Task: estimate the r²SCAN+rVV10 result for changchengite (IrBiS).
Answer: cell volume per atom 19 Å³/atom

Task: estimate the PBEsol with the coupling to phonons result for Li3Pd2CuH9 in P-3m1.
Answer: linear specific heat coefficient 6.21 mJ/(mol K²)